## aqueous etching reaction in which HF acts with H3PO4 to split the Si–N bond of Si(NHSiH3)(OH)2-NHSiH3 (a model cluster for Si3N4), microsolvated by 3 additional H2O, c(preassociated etchant) = 1 mol/L, competing associative path, not the lowest path found
r2SCAN-D4/SMD//B3LYP-D4 results
remark: this method missed its lab check; ωB97M-V's Si-N barriers are far below those from measured etch rates
Gibbs free energy barrier at 25 °C (largest rise from the reactants or any preceding minimum): 37.4 kJ mol⁻¹

## Si cluster model Si(SiH3)3-H undergoing Si-H oxidation by peroxyacetic acid in water, oxidation by a one-step mechanism, 1 mol dm⁻³ etchant, 3 explicit water molecules added
PBE0-D3(BJ)/SMD//B3LYP-D4 results
remark: this method missed its lab check
ΔG‡ relative to separated reactants for Si-O bond formation, H-O bond formation, Si-H bond breaking, O-O bond breaking and H transfer, 25 °C: 125.2 kJ mol⁻¹

## tetragonal P4mm BaTiO3(001) ferroelectric capacitor with Pt(001) electrodes under short-circuit boundary conditions, 17 cation planes thick, ending in BaO, fcc Pt strained to fit the film, abrupt single-domain model, with Pb in place of all the outermost cations at its top interface, at the bottom electrode
PBEsol on r2SCAN+rVV10 geometries results
remark: the same calculation in r2SCAN+rVV10 missed its lab check; includes any change in the interface's bonding
switching-induced shift of the electron injection barrier (P away from minus toward the electrode): -0.43 eV

## clean NiSi(010) slab (Miller indices referred to the Pnma cell with b shortest), N atom (bonded to H and 2 Si, and to Si of the surface) of intact adsorbed SiMe3(NHSiMe3), θ = 0.44 nm⁻²
PBEsol ΔSCF on r2SCAN+rVV10 geometries results
remark: its lab check passed, but had no case like this; the thin slab distorts; the surface is metastable, as it has a lower form; at best metastable, as a reacted form is lower
binding energy of the N 1s photoemission line (zero at the Fermi level, calibrated using one measured line): 399.49 eV

## bcc W Σ3 (112)[1-10] symmetric tilt grain boundary containing Ag solute, 1 solute atom per 0.74 nm²
r2SCAN results
remark: not checked against measurements
surface binding energy of the solute relative to a substitutional site in bulk W, negative for binding, for the site inherited from the cleaved boundary: -2.28 eV

## near-interface O vacancy with added NH, for a-Al2O3 on a-InGaZnO4, depth in a-InGaZnO4 = 6.4 Å, relative to interface 1
TASK results
remark: one site in one model; a metastable level in HSE06; the passivant doesn't stay bonded at the defect; includes a wider rearrangement of the stack; an unsure charge correction; its depth differs with its charge; the same calculation in HSE06 missed its lab check
Fermi level above the amorphous InGaZnO4 VBM at which charge states +3 and +2 have equal formation energy: 1.46 eV

## oxygen vacancy near the SiO2/GaN(1-100) interface, 4.5 Å from interface 1 in a-SiO2, coordinated by 2 Si
HISS results
remark: one site in one model; not converged with the cell's size; the same calculation in HSE06 missed its lab check
U_eff (q = +1): -0.94 eV

## cubic CdS in F-43m, under uniaxial tension along [100], all other stress components relaxed
r2SCAN results
remark: not checked against measurements; approximate; only a few wavevectors were tested
Cauchy stress at the first lattice instability (elastic type): 11.2 GPa
relative elongation ΔL/L0 at the first loss of stability: 22.6 %

## Cu at the coincidence interface of Rh(111) with N-terminated WC-type TaN(0001), substituting on the most compressed Rh site, one solute atom per 1.00 nm², matched at 16:13 surface cells, rotated by 13.9°, TaN strained by 1.5% and 1.5%
r2SCAN results
remark: not checked against measurements; an idealized interface, with no sites tried inside the TaN
solute segregation energy, referenced to a substitutional site in bulk Rh (negative values favour segregation): -0.05 eV

## the reaction AlI3* + NiCl2* → AlClI3* + NiCl* on Al-terminated Ni2Al3(10-11)
rev-vdW-DF2 results
remark: this method puts whole depositions too far uphill; an adsorbate has partly split
reaction energy for separately adsorbed reactants and products: 0.28 eV

## 0°-aligned MgCl2-on-GaS heterobilayer in the AbbA CaB registry, stacking notation starts at the bottom, capitals mark anions, common in-plane lattice imposed on the layers
LDA results
remark: not checked against measurements
energy of the valence band top measured from the vacuum level above: -6.255 eV
CB edge position vs. top vacuum level: -3.881 eV

## the reaction Cu(P(CH3)3)Cp(g) + 1/3 (CH3)2NNH2(g) → Cu(s) + CpH(g) + P(CH3)3(g) + 1/3 CH3NCH2(g) + 1/6 N2(g)
ωB97M-V with measured sublimation enthalpies results
remark: this method missed its lab check
reaction enthalpy ΔH at T = 298 K: -0.19 eV